DFT-PBEsol run on BaSrHfZrO6 (Cm) finished: average distance between Hf and its 6 nearest neighbours = 2.074 Å, average distance between Zr and its 6 nearest neighbours = 2.094 Å
DFT (r2SCAN) run on HfZrTi6N8 (Amm2) finished: average distance between Hf and its 6 nearest neighbours = 2.169 Å
DFT-PBEsol run on SnGeHfSiO8 (Imm2) finished: average distance between Hf and its 6 nearest neighbours = 2.054 Å
DFT (r2SCAN) run on Hf5ZrCN5 (Cm) finished: average distance between Hf and its 6 nearest neighbours = 2.267 Å, average distance between Zr and its 6 nearest neighbours = 2.307 Å
DFT (LDA) run on Ca4HfSn3O12 (P-1) finished: average distance between Hf and its 6 nearest neighbours = 2.051 Å
DFT-PBEsol run on HfTi2VO8 (P-1) finished: average distance between Hf and its 6 nearest neighbours = 2.057 Å
DFT-PBEsol run on HfGe5N4O6 (Cm) finished: average distance between Hf and its 6 nearest neighbours = 2.107 Å, average distance between Ge and its 6 nearest neighbours = 1.980 Å